Relaxed structures from a DFT study of Mg on Si's site at the Si core of the basal 30° Shockley partial in SiC (P63mc)

They can include metastable forms and reference structures, such as a clean host or a free molecule. Learned potentials proposed many of the starting structures, and made any amorphous part.

The defect in the dipole's cell (C448MgSi447, charge +1, net moment 1 μB), relaxed in r2SCAN:
896
Lattice="19.1785 -20.1684 -0.681 18.2296 20.1684 0.7312 0 0 12.3107" pbc="T T T"
C 20.708 -0.311 0.027
Si 17.141 0.312 0.041
Si 20.814 -2.2 0.146
C 15.393 -0.33 0.094
Si 11.867 0.265 0.05
C 17.277 -17.956 0.178
Si 20.839 -17.332 0.187
C 20.889 -15.442 0.242
C 20.895 -5.353 0.248
Si 19.102 -4.729 0.235
C 19.05 -2.833 0.166
C 24.447 -2.79 0.205
Si 15.488 -2.219 0.198
Si 26.237 -2.157 0.244
C 15.558 -15.432 0.275
Si 19.118 -14.808 0.252
C 19.142 -12.913 0.286
C 24.502 -12.927 0.311
Si 15.589 -12.285 0.321
Si 20.927 -12.29 0.288
C 15.593 -10.403 0.324
C 20.932 -10.398 0.302
Si 17.37 -9.771 0.301
Si 22.714 -9.765 0.323
C 17.361 -7.879 0.286
C 22.704 -7.863 0.318
Si 15.581 -7.26 0.3
Si 20.917 -7.245 0.286
C 15.56 -5.376 0.275
Si 13.78 -4.756 0.314
Si 24.475 -4.697 0.287
C 13.74 -2.863 0.279
Si 10.248 -2.318 0.338
C 13.809 -12.901 0.36
C 10.257 -10.392 0.428
C 26.288 -10.404 0.383
Si 12.037 -9.773 0.375
Si 28.07 -9.77 0.448
C 12.032 -7.893 0.357
Si 10.252 -7.285 0.418
Si 26.284 -7.216 0.393
C 10.248 -5.414 0.422
C 26.281 -5.301 0.363
C 28.066 -7.856 0.473
Si 8.478 -4.785 0.496
Si 29.892 -4.704 0.531
C 8.485 -2.907 0.535
C 31.671 -5.349 0.586
C 29.936 -2.804 0.577
Si 4.999 -2.222 0.647
Si 8.667 0.247 0.591
C 3.22 -2.845 0.66
Si 31.754 -2.189 0.665
C 5.075 -0.328 0.745
C 31.897 -0.291 0.783
Si 3.328 0.312 0.771
Si 35.432 0.322 0.819
Si 30.167 0.364 0.875
C 3.427 2.202 0.867
Si 7.051 2.787 0.935
Si 33.752 2.849 0.945
C 8.848 2.114 0.989
C 30.226 2.254 1.002
C 7.091 4.685 0.993
Si 5.305 5.338 0.961
Si 7.112 7.859 1.039
Si 10.698 5.296 1.122
Si 32.027 5.381 1.06
C 10.69 7.212 1.123
Si 28.504 2.941 1.158
C 28.49 4.813 1.158
C 26.71 7.294 1.238
Si 12.472 7.853 1.205
Si 28.488 7.907 1.173
C 12.464 9.754 1.214
Si 24.925 10.4 1.23
C 24.928 12.279 1.224
Si 12.471 12.921 1.242
C 24.988 2.257 1.343
C 12.497 4.684 1.26
C 23.177 4.753 1.334
Si 16.075 5.35 1.332
Si 26.71 5.418 1.253
C 16.051 7.247 1.285
C 21.382 7.265 1.315
Si 17.826 7.877 1.307
Si 23.151 7.898 1.289
C 17.817 9.766 1.293
C 23.149 9.776 1.268
Si 14.248 10.39 1.26
Si 19.595 10.4 1.293
C 14.252 12.292 1.277
C 19.602 12.293 1.298
Si 17.827 12.915 1.305
Si 23.157 12.909 1.27
C 17.852 14.805 1.333
C 23.173 14.791 1.299
Si 16.081 15.438 1.329
Si 21.41 15.431 1.333
C 14.339 2.19 1.428
C 19.703 2.215 1.441
Si 12.523 2.786 1.357
Si 17.913 2.838 1.436
Si 23.21 2.867 1.393
C 17.864 4.726 1.365
Si 21.398 5.375 1.352
C 16.133 17.334 1.386
Si 17.925 17.963 1.406
C 23.347 -0.293 1.543
Si 19.8 0.32 1.549
Si 25.092 0.367 1.532
C 18.009 19.859 1.483
C 18.055 -0.322 1.584
Si 14.449 0.298 1.607
C 19.935 -17.959 1.711
Si 18.174 -17.327 1.727
C 16.391 -2.847 1.737
C 21.726 -2.823 1.705
Si 18.146 -2.211 1.693
Si 23.496 -2.182 1.708
C 12.661 -0.352 1.698
C 18.219 -15.439 1.785
Si 16.453 -14.802 1.815
Si 21.795 -14.815 1.791
C 16.473 -12.911 1.85
C 21.82 -12.916 1.825
Si 18.255 -12.288 1.83
Si 23.607 -12.295 1.848
C 18.26 -10.401 1.838
Si 20.039 -9.768 1.838
C 14.694 -7.881 1.848
C 20.029 -7.872 1.826
Si 18.247 -7.253 1.818
C 18.223 -5.365 1.784
C 23.577 -5.34 1.821
Si 16.439 -4.739 1.796
Si 21.778 -4.72 1.782
C 27.196 -2.725 1.843
Si 12.826 -2.234 1.81
Si 12.928 -12.272 1.911
C 12.928 -10.398 1.905
C 23.609 -10.397 1.868
Si 14.704 -9.77 1.866
Si 25.393 -9.763 1.913
C 25.386 -7.85 1.92
Si 12.913 -7.265 1.884
Si 23.595 -7.236 1.861
C 12.893 -5.38 1.869
Si 11.112 -4.758 1.945
Si 27.186 -4.66 1.913
Si 9.364 -9.774 1.976
C 9.361 -7.899 1.963
Si 7.588 -7.276 2.023
Si 28.964 -7.226 2.029
C 7.597 -5.402 2.045
C 28.972 -5.317 2.042
C 11.066 -2.833 1.952
Si 5.838 -4.75 2.103
Si 32.58 -4.722 2.147
Si 7.665 -2.259 2.116
Si 29.049 -2.142 2.111
C 5.876 -2.857 2.16
C 32.629 -2.821 2.206
Si 2.349 -2.209 2.209
Si 34.434 -2.202 2.25
C 7.827 -0.368 2.194
C 2.422 -0.314 2.287
C 29.351 -0.309 2.334
C 34.527 -0.306 2.343
Si 0.672 0.319 2.306
Si 6.027 0.287 2.274
Si 32.776 0.331 2.365
C 6.126 2.174 2.441
Si 4.346 2.819 2.424
C 32.854 2.221 2.478
Si 31.111 2.873 2.548
C 4.396 4.713 2.483
Si 9.781 2.727 2.619
C 9.791 4.645 2.625
C 31.131 4.756 2.605
Si 8.001 5.309 2.557
C 8.008 7.221 2.583
C 27.6 2.52 2.711
Si 29.376 5.421 2.689
C 29.377 7.295 2.701
Si 9.792 7.848 2.651
C 9.787 9.755 2.677
Si 11.569 10.392 2.743
C 25.815 4.806 2.813
Si 13.394 5.329 2.801
C 13.375 7.231 2.76
C 24.04 7.286 2.828
Si 15.153 7.866 2.812
Si 25.815 7.905 2.782
C 15.143 9.76 2.806
C 20.485 9.771 2.831
C 25.815 9.776 2.761
Si 16.924 10.395 2.828
Si 22.26 10.403 2.812
C 11.568 12.301 2.766
C 16.93 12.292 2.839
C 22.267 12.29 2.811
Si 15.151 12.916 2.825
Si 20.494 12.915 2.838
C 11.607 2.135 2.899
Si 25.822 2.923 2.852
C 15.19 4.714 2.872
C 20.524 4.736 2.903
Si 18.741 5.362 2.897
Si 24.038 5.404 2.858
C 18.719 7.256 2.854
Si 20.49 7.886 2.851
C 15.176 14.81 2.853
C 20.516 14.801 2.866
Si 18.749 15.435 2.881
C 18.795 17.33 2.936
C 17.036 2.206 2.985
C 22.348 2.228 2.95
Si 15.237 2.824 2.956
Si 20.568 2.848 2.967
C 15.402 -0.335 3.138
C 20.69 -0.314 3.107
C 25.827 -0.324 3.088
Si 17.146 0.31 3.098
Si 22.433 0.331 3.07
Mg 27.663 0.468 3.135
C 19.044 -2.836 3.247
Si 20.806 -2.203 3.224
C 17.275 -17.956 3.255
Si 20.841 -17.333 3.262
C 20.89 -15.442 3.32
Si 19.118 -14.808 3.329
C 15.561 -5.376 3.349
C 20.892 -5.356 3.326
Si 19.1 -4.731 3.313
C 13.741 -2.867 3.336
C 24.412 -2.819 3.283
Si 15.489 -2.223 3.263
Si 26.189 -2.14 3.307
Si 11.791 0.255 3.299
C 15.557 -15.432 3.352
C 13.808 -12.901 3.438
C 19.142 -12.913 3.364
C 24.5 -12.924 3.389
Si 15.589 -12.285 3.397
Si 20.927 -12.29 3.365
C 15.593 -10.402 3.398
C 20.932 -10.399 3.379
Si 17.37 -9.771 3.378
Si 22.713 -9.766 3.401
C 12.033 -7.893 3.434
C 17.361 -7.879 3.362
C 22.704 -7.865 3.397
Si 15.582 -7.26 3.377
Si 20.916 -7.247 3.364
C 26.274 -5.305 3.439
Si 13.781 -4.758 3.386
Si 24.463 -4.71 3.365
C 10.257 -10.39 3.506
C 26.287 -10.404 3.461
Si 12.037 -9.772 3.451
Si 28.07 -9.77 3.526
C 28.065 -7.856 3.55
Si 10.252 -7.286 3.486
Si 26.282 -7.218 3.47
C 10.247 -5.417 3.493
Si 8.475 -4.791 3.584
Si 29.888 -4.698 3.613
C 8.473 -2.918 3.645
Si 10.228 -2.317 3.598
C 31.668 -5.345 3.664
C 3.22 -2.845 3.731
C 29.927 -2.795 3.672
Si 5 -2.222 3.716
Si 31.747 -2.192 3.752
C 5.084 -0.327 3.788
Si 3.332 0.312 3.828
Si 8.594 0.262 3.84
C 31.885 -0.296 3.905
Si 35.429 0.322 3.898
Si 30.155 0.353 3.928
C 3.43 2.202 3.942
Si 7.037 2.802 4.02
Si 33.75 2.849 4.023
Si 5.301 5.343 4.039
C 8.812 2.138 4.085
C 30.213 2.245 4.088
C 7.083 4.695 4.073
Si 32.026 5.381 4.139
Si 7.112 7.859 4.116
C 10.218 -0.507 4.161
Si 28.492 2.965 4.243
Si 10.7 5.296 4.196
C 10.69 7.212 4.199
C 12.503 4.688 4.331
C 28.491 4.831 4.252
Si 26.706 5.423 4.331
C 26.709 7.298 4.316
Si 12.472 7.852 4.283
Si 28.488 7.909 4.252
C 12.464 9.754 4.291
C 23.148 9.777 4.346
Si 14.247 10.39 4.337
Si 24.925 10.401 4.307
C 24.929 12.281 4.3
Si 12.47 12.924 4.319
Si 23.158 12.909 4.345
C 24.974 2.254 4.418
Si 12.536 2.796 4.428
C 17.862 4.725 4.444
C 23.174 4.755 4.413
Si 16.073 5.349 4.41
Si 21.396 5.376 4.43
C 16.051 7.246 4.363
C 21.381 7.266 4.393
Si 17.825 7.877 4.385
Si 23.149 7.9 4.369
C 17.817 9.766 4.37
Si 19.595 10.4 4.371
C 14.251 12.293 4.355
C 19.602 12.293 4.376
Si 17.826 12.915 4.383
C 17.852 14.805 4.411
C 23.174 14.792 4.372
Si 16.081 15.438 4.407
Si 21.41 15.431 4.408
C 14.357 2.191 4.501
C 19.7 2.215 4.523
Si 17.91 2.835 4.516
Si 23.205 2.868 4.469
C 16.132 17.334 4.463
Si 17.925 17.963 4.484
C 23.291 -0.301 4.644
Si 19.789 0.319 4.632
Si 25.017 0.345 4.563
C 18.006 19.859 4.562
C 18.036 -0.321 4.667
Si 14.536 0.297 4.669
C 19.937 -17.96 4.788
Si 18.175 -17.328 4.804
C 16.379 -2.843 4.816
C 21.714 -2.829 4.786
Si 18.137 -2.211 4.773
Si 23.478 -2.187 4.783
C 12.847 -0.367 4.755
C 18.219 -15.439 4.862
Si 16.453 -14.802 4.892
Si 21.792 -14.811 4.87
C 16.472 -12.91 4.927
C 21.818 -12.914 4.903
Si 18.255 -12.288 4.908
Si 23.607 -12.295 4.927
C 18.259 -10.401 4.916
C 23.609 -10.397 4.947
Si 14.709 -9.774 4.943
Si 20.039 -9.769 4.916
C 14.705 -7.893 4.926
C 20.028 -7.873 4.905
Si 18.245 -7.253 4.897
Si 23.594 -7.238 4.942
C 12.927 -5.419 4.946
C 18.219 -5.365 4.863
C 23.574 -5.344 4.905
Si 16.433 -4.738 4.875
Si 21.774 -4.724 4.861
C 27.179 -2.735 4.909
Si 12.872 -2.261 4.884
Si 12.929 -12.269 4.989
C 12.929 -10.394 4.983
Si 25.393 -9.763 4.991
C 9.364 -7.891 5.041
C 25.386 -7.85 4.999
Si 12.93 -7.285 4.962
Si 11.153 -4.838 5.019
Si 27.179 -4.665 4.985
C 11.166 -3.009 5.021
Si 9.365 -9.77 5.054
Si 7.587 -7.278 5.102
Si 28.963 -7.227 5.106
C 7.589 -5.406 5.125
C 28.968 -5.318 5.12
Si 5.828 -4.756 5.182
Si 32.582 -4.724 5.224
C 5.843 -2.87 5.24
Si 7.602 -2.251 5.198
Si 29.008 -2.157 5.197
C 32.635 -2.826 5.283
Si 2.356 -2.209 5.286
Si 34.436 -2.202 5.327
C 7.615 -0.358 5.294
C 2.441 -0.314 5.362
C 34.534 -0.306 5.423
C 29.126 -0.249 5.432
Si 0.68 0.318 5.382
Si 5.93 0.303 5.365
Si 32.788 0.334 5.448
C 6.102 2.188 5.521
Si 4.336 2.832 5.504
C 32.855 2.223 5.556
Si 31.108 2.869 5.625
C 4.39 4.721 5.561
Si 8.003 5.31 5.634
Si 9.8 2.74 5.687
C 9.797 4.653 5.702
C 31.132 4.755 5.684
C 8.008 7.222 5.661
Si 9.793 7.848 5.729
C 27.585 2.375 5.78
Si 29.383 5.433 5.773
C 13.373 7.229 5.839
C 29.38 7.303 5.781
C 9.787 9.755 5.755
C 25.816 9.78 5.839
Si 11.568 10.392 5.82
C 11.567 12.302 5.844
C 10.244 -0.516 5.9
Si 25.824 2.931 5.915
C 25.819 4.798 5.888
Si 13.392 5.326 5.882
Si 24.045 5.403 5.933
C 18.72 7.256 5.931
C 24.041 7.285 5.905
Si 15.152 7.866 5.889
Si 20.491 7.886 5.929
Si 25.815 7.908 5.861
C 15.142 9.76 5.883
C 20.485 9.771 5.91
Si 16.924 10.394 5.906
Si 22.261 10.404 5.89
C 16.93 12.291 5.917
C 22.268 12.292 5.889
Si 15.152 12.915 5.903
Si 20.495 12.916 5.915
C 15.177 14.808 5.93
C 20.518 14.802 5.944
C 11.637 2.154 5.958
C 22.35 2.229 6.033
Si 15.233 2.823 6.037
Si 20.569 2.849 6.047
C 15.188 4.713 5.953
C 20.524 4.736 5.982
Si 18.741 5.362 5.975
Si 18.75 15.436 5.959
C 18.799 17.331 6.013
C 25.924 -0.285 6.093
C 17.034 2.206 6.068
C 20.684 -0.315 6.196
Si 11.867 0.265 6.205
Si 17.142 0.311 6.199
Si 22.422 0.334 6.157
Si 27.567 0.555 6.16
C 17.276 -17.956 6.332
Si 20.839 -17.332 6.342
C 19.043 -2.837 6.325
Si 20.804 -2.203 6.305
C 15.394 -0.33 6.251
C 15.557 -15.432 6.431
C 20.89 -15.442 6.397
Si 19.118 -14.807 6.407
C 19.142 -12.913 6.441
Si 20.927 -12.29 6.444
C 17.361 -7.879 6.442
Si 20.916 -7.247 6.444
C 15.561 -5.376 6.431
C 20.891 -5.357 6.407
Si 19.099 -4.731 6.392
Si 24.465 -4.703 6.442
C 13.74 -2.863 6.435
C 24.42 -2.805 6.356
Si 15.488 -2.219 6.355
Si 26.195 -2.145 6.37
C 13.808 -12.901 6.516
C 24.502 -12.927 6.467
Si 15.589 -12.285 6.476
C 15.593 -10.402 6.479
C 20.932 -10.399 6.458
C 26.287 -10.404 6.539
Si 12.037 -9.772 6.531
Si 17.37 -9.771 6.457
Si 22.713 -9.765 6.48
C 12.033 -7.892 6.513
C 22.703 -7.864 6.477
Si 15.582 -7.26 6.456
Si 26.282 -7.216 6.548
C 26.275 -5.302 6.518
Si 13.78 -4.756 6.47
Si 10.249 -2.318 6.493
C 10.257 -10.39 6.584
Si 28.07 -9.77 6.603
C 28.065 -7.855 6.628
Si 10.252 -7.285 6.574
C 10.248 -5.414 6.578
C 31.669 -5.347 6.74
Si 8.478 -4.785 6.651
Si 29.891 -4.699 6.685
C 8.486 -2.907 6.69
C 29.933 -2.793 6.735
Si 8.667 0.247 6.746
C 3.22 -2.845 6.815
Si 4.999 -2.222 6.802
Si 31.753 -2.192 6.822
C 5.075 -0.328 6.9
Si 3.328 0.312 6.926
C 31.874 -0.293 6.957
Si 35.431 0.322 6.975
Si 30.142 0.356 7.017
C 3.428 2.202 7.022
C 8.848 2.114 7.144
Si 7.051 2.787 7.09
Si 33.75 2.85 7.1
C 7.091 4.685 7.149
Si 5.305 5.338 7.116
C 30.204 2.248 7.16
Si 32.026 5.38 7.217
Si 7.112 7.859 7.194
Si 28.485 2.977 7.296
C 28.492 4.829 7.32
Si 10.698 5.296 7.277
C 10.69 7.212 7.278
Si 28.487 7.909 7.332
C 12.497 4.684 7.415
Si 26.709 5.424 7.403
C 16.052 7.247 7.441
C 26.709 7.298 7.392
Si 12.472 7.853 7.36
Si 23.151 7.898 7.446
C 12.464 9.754 7.369
C 17.817 9.766 7.448
C 23.149 9.776 7.424
Si 14.247 10.39 7.415
Si 19.595 10.4 7.449
Si 24.925 10.4 7.386
C 14.251 12.292 7.432
C 24.928 12.28 7.38
Si 12.471 12.923 7.397
Si 23.158 12.909 7.425
C 24.997 2.253 7.495
Si 12.523 2.786 7.513
Si 23.217 2.867 7.547
C 17.864 4.726 7.522
C 23.181 4.753 7.49
Si 16.075 5.35 7.488
Si 21.4 5.374 7.508
C 21.383 7.265 7.47
Si 17.826 7.877 7.463
C 19.603 12.293 7.454
Si 17.827 12.915 7.46
C 17.852 14.805 7.488
C 23.173 14.791 7.454
Si 16.082 15.437 7.484
Si 21.41 15.431 7.488
C 16.133 17.334 7.54
Si 25.063 0.357 7.634
C 14.339 2.19 7.584
C 19.703 2.216 7.602
Si 17.913 2.838 7.594
Si 17.925 17.963 7.561
C 18.008 19.859 7.638
C 18.054 -0.322 7.748
C 23.339 -0.299 7.718
Si 19.798 0.321 7.716
Si 14.45 0.298 7.763
C 19.935 -17.959 7.865
Si 18.174 -17.327 7.881
C 18.219 -15.438 7.939
Si 21.795 -14.815 7.947
C 18.223 -5.365 7.942
Si 21.777 -4.721 7.939
C 16.39 -2.847 7.895
C 21.724 -2.824 7.864
Si 18.145 -2.211 7.853
Si 23.493 -2.187 7.862
C 12.661 -0.352 7.853
Si 16.454 -14.801 7.969
C 16.474 -12.911 8.005
C 21.82 -12.916 7.98
Si 18.255 -12.288 7.986
Si 23.607 -12.295 8.004
C 18.26 -10.401 7.994
C 23.61 -10.397 8.024
Si 14.703 -9.77 8.021
Si 20.039 -9.768 7.994
C 14.694 -7.88 8.003
C 20.029 -7.872 7.984
Si 12.913 -7.265 8.04
Si 18.246 -7.253 7.975
Si 23.595 -7.234 8.02
C 12.893 -5.38 8.025
C 23.578 -5.337 7.983
Si 16.438 -4.739 7.953
C 27.203 -2.719 7.981
Si 12.826 -2.234 7.966
Si 12.927 -12.272 8.067
C 12.928 -10.397 8.061
Si 9.364 -9.773 8.132
Si 25.393 -9.763 8.069
C 9.362 -7.899 8.118
C 25.386 -7.849 8.076
Si 11.112 -4.758 8.1
Si 27.188 -4.66 8.061
C 11.066 -2.833 8.107
Si 7.588 -7.276 8.178
Si 28.964 -7.227 8.183
C 7.597 -5.402 8.2
C 28.973 -5.317 8.196
Si 5.838 -4.75 8.259
Si 32.582 -4.724 8.301
C 5.876 -2.857 8.316
Si 7.665 -2.259 8.271
Si 29.051 -2.165 8.277
C 7.827 -0.368 8.349
C 32.632 -2.824 8.36
Si 2.35 -2.209 8.364
Si 34.436 -2.202 8.404
C 2.423 -0.314 8.441
Si 6.027 0.287 8.429
C 34.527 -0.306 8.498
Si 0.673 0.319 8.46
Si 32.775 0.332 8.523
Si 27.646 0.548 8.52
C 29.287 -0.291 8.567
C 6.126 2.174 8.597
C 32.853 2.222 8.63
Si 4.346 2.82 8.579
C 4.396 4.713 8.638
Si 31.108 2.869 8.699
Si 8.001 5.309 8.713
C 8.008 7.221 8.738
Si 9.781 2.727 8.775
C 9.791 4.646 8.78
C 31.13 4.753 8.76
Si 29.376 5.421 8.848
Si 9.792 7.848 8.806
C 9.787 9.755 8.832
C 27.627 2.369 8.866
C 13.375 7.231 8.915
C 29.378 7.295 8.861
Si 25.817 7.904 8.938
C 25.815 9.776 8.917
Si 11.569 10.391 8.898
C 11.568 12.301 8.921
Si 25.855 2.924 8.995
C 15.19 4.714 9.027
C 25.83 4.791 8.964
Si 13.394 5.329 8.957
Si 24.053 5.399 9.011
C 18.721 7.255 9.009
C 24.044 7.281 8.983
Si 15.153 7.866 8.967
Si 20.492 7.885 9.006
C 15.143 9.76 8.96
C 20.485 9.77 8.987
Si 16.924 10.395 8.984
Si 22.261 10.403 8.968
C 16.931 12.292 8.994
C 22.267 12.29 8.967
Si 15.152 12.915 8.98
Si 20.495 12.915 8.993
C 15.177 14.808 9.008
C 20.516 14.801 9.022
Si 18.749 15.435 9.036
C 11.606 2.135 9.054
C 17.035 2.206 9.142
C 22.359 2.229 9.109
Si 15.236 2.824 9.112
Si 20.573 2.848 9.125
C 20.528 4.736 9.06
Si 18.743 5.361 9.053
C 18.796 17.329 9.091
C 26.073 -0.245 9.201
Si 22.454 0.337 9.236
C 15.4 -0.334 9.295
C 20.708 -0.311 9.276
Si 17.144 0.311 9.257
C 17.277 -17.956 9.408
Si 20.841 -17.333 9.418
C 19.05 -2.833 9.405
C 24.449 -2.788 9.431
Si 15.488 -2.222 9.42
Si 20.814 -2.201 9.384
C 15.558 -15.431 9.506
C 20.89 -15.442 9.475
Si 19.118 -14.808 9.484
C 19.143 -12.913 9.519
C 24.5 -12.924 9.544
Si 20.928 -12.29 9.521
C 20.932 -10.398 9.535
Si 17.37 -9.771 9.534
C 17.361 -7.879 9.518
Si 15.582 -7.261 9.533
Si 20.917 -7.245 9.522
C 15.561 -5.376 9.505
C 20.894 -5.353 9.485
Si 13.781 -4.758 9.542
Si 19.102 -4.729 9.47
Si 24.476 -4.694 9.517
C 13.74 -2.867 9.492
Si 26.236 -2.131 9.454
Si 11.79 0.255 9.454
C 13.809 -12.901 9.593
Si 15.589 -12.285 9.552
C 15.593 -10.403 9.554
C 26.288 -10.404 9.616
Si 12.037 -9.773 9.607
Si 22.714 -9.765 9.557
C 12.032 -7.893 9.59
C 22.704 -7.862 9.555
Si 10.252 -7.286 9.642
Si 26.284 -7.216 9.624
C 10.247 -5.417 9.648
C 26.281 -5.3 9.593
C 10.257 -10.391 9.662
Si 28.07 -9.77 9.681
C 28.066 -7.856 9.704
Si 8.475 -4.791 9.74
C 31.673 -5.351 9.818
Si 29.895 -4.708 9.767
C 8.473 -2.918 9.801
C 29.94 -2.808 9.821
Si 10.228 -2.317 9.754
C 3.22 -2.845 9.887
Si 5 -2.222 9.871
Si 31.758 -2.193 9.907
C 5.084 -0.327 9.943
Si 3.332 0.312 9.983
Si 8.594 0.262 9.996
C 31.885 -0.295 10.053
Si 35.434 0.322 10.05
Si 30.153 0.358 10.095
C 3.43 2.202 10.097
C 8.812 2.138 10.24
C 30.225 2.241 10.246
Si 7.037 2.802 10.175
Si 33.752 2.851 10.175
C 7.083 4.695 10.228
Si 5.301 5.342 10.194
C 10.218 -0.507 10.316
Si 32.028 5.381 10.292
Si 7.112 7.859 10.272
Si 28.506 2.937 10.371
C 28.49 4.799 10.405
Si 10.699 5.297 10.351
C 10.69 7.212 10.354
Si 12.472 7.852 10.438
Si 28.488 7.908 10.408
C 12.464 9.754 10.446
C 12.502 4.689 10.487
Si 26.713 5.414 10.483
C 16.051 7.246 10.518
C 21.384 7.265 10.548
C 26.711 7.291 10.471
Si 17.826 7.876 10.54
Si 23.153 7.897 10.523
C 17.817 9.765 10.526
C 23.15 9.775 10.502
Si 14.248 10.389 10.492
Si 19.595 10.399 10.527
Si 24.925 10.4 10.463
C 14.252 12.291 10.51
C 19.603 12.292 10.532
C 24.929 12.28 10.456
Si 12.472 12.92 10.474
Si 17.827 12.915 10.538
Si 23.158 12.909 10.501
C 23.174 14.791 10.527
C 25.007 2.266 10.57
Si 12.536 2.796 10.584
Si 23.22 2.87 10.623
C 17.863 4.725 10.599
C 23.184 4.753 10.567
Si 16.074 5.349 10.565
Si 21.402 5.375 10.585
C 17.852 14.805 10.566
Si 16.082 15.437 10.562
Si 21.41 15.431 10.564
C 16.134 17.334 10.617
Si 17.926 17.963 10.639
Si 25.128 0.389 10.702
C 14.355 2.191 10.656
C 19.702 2.215 10.677
Si 17.911 2.836 10.671
C 18.009 19.859 10.716
C 18.04 -0.32 10.823
C 23.395 -0.29 10.792
Si 14.534 0.298 10.825
Si 19.794 0.321 10.789
C 19.938 -17.96 10.943
C 21.74 -2.817 10.94
Si 18.14 -2.209 10.929
Si 23.514 -2.182 10.94
C 12.845 -0.367 10.91
Si 18.175 -17.328 10.959
C 18.219 -15.439 11.017
Si 16.453 -14.802 11.047
Si 21.792 -14.811 11.025
C 18.22 -5.364 11.019
Si 16.434 -4.737 11.03
Si 21.783 -4.717 11.015
C 16.381 -2.843 10.972
Si 12.871 -2.261 11.04
C 16.473 -12.91 11.083
C 21.818 -12.914 11.058
Si 12.928 -12.272 11.144
Si 18.255 -12.288 11.063
Si 23.607 -12.295 11.082
C 12.928 -10.397 11.138
C 18.26 -10.401 11.072
C 23.61 -10.397 11.102
Si 14.708 -9.776 11.099
Si 20.039 -9.768 11.071
Si 25.394 -9.762 11.146
C 14.704 -7.894 11.081
C 20.028 -7.872 11.06
Si 12.929 -7.286 11.117
Si 18.245 -7.252 11.052
Si 23.597 -7.232 11.096
C 12.926 -5.419 11.102
C 23.583 -5.332 11.057
Si 27.186 -4.668 11.141
C 27.198 -2.732 11.067
Si 9.365 -9.77 11.21
C 9.364 -7.892 11.197
C 25.388 -7.848 11.153
Si 11.153 -4.838 11.174
C 11.166 -3.009 11.177
Si 7.587 -7.278 11.257
Si 28.964 -7.23 11.261
C 7.589 -5.406 11.28
C 28.972 -5.323 11.274
Si 5.828 -4.756 11.337
Si 29.032 -2.181 11.346
Si 32.583 -4.726 11.38
C 5.843 -2.87 11.395
C 32.638 -2.828 11.439
Si 7.601 -2.251 11.353
Si 2.356 -2.209 11.442
C 7.615 -0.358 11.449
Si 34.439 -2.202 11.482
C 2.441 -0.314 11.518
Si 0.681 0.317 11.537
Si 5.93 0.303 11.52
C 29.191 -0.279 11.584
C 34.543 -0.306 11.573
Si 32.8 0.335 11.593
C 6.102 2.188 11.677
C 32.863 2.224 11.707
Si 4.336 2.832 11.66
C 4.389 4.72 11.716
Si 9.799 2.74 11.842
Si 31.12 2.874 11.777
C 31.135 4.757 11.836
Si 8.003 5.309 11.789
C 8.008 7.222 11.816
C 27.607 2.329 11.944
C 9.797 4.653 11.857
Si 29.381 5.421 11.918
C 29.379 7.294 11.935
Si 9.793 7.848 11.884
C 9.787 9.755 11.91
Si 27.644 0.531 11.992
C 25.83 4.786 12.046
Si 13.392 5.326 12.037
C 13.373 7.229 11.994
Si 15.152 7.865 12.045
Si 25.818 7.904 12.015
C 15.143 9.759 12.038
C 25.816 9.777 11.994
Si 11.569 10.391 11.976
Si 22.261 10.404 12.044
C 11.569 12.3 11.999
C 22.268 12.291 12.044
C 10.243 -0.516 12.056
C 11.637 2.154 12.114
Si 25.831 2.922 12.089
C 15.188 4.713 12.107
C 20.527 4.736 12.135
Si 18.743 5.362 12.129
Si 24.051 5.398 12.091
C 18.72 7.256 12.086
C 24.045 7.28 12.061
Si 20.492 7.886 12.083
C 20.485 9.771 12.064
Si 16.924 10.394 12.061
C 16.931 12.291 12.072
Si 15.153 12.914 12.058
Si 20.495 12.915 12.071
C 15.178 14.807 12.086
C 20.518 14.802 12.099
Si 18.75 15.436 12.114
C 17.033 2.206 12.222
C 22.358 2.23 12.18
Si 15.233 2.823 12.192
Si 20.573 2.848 12.199
C 18.799 17.331 12.169
C 26.063 -0.261 12.331
Si 22.457 0.337 12.302
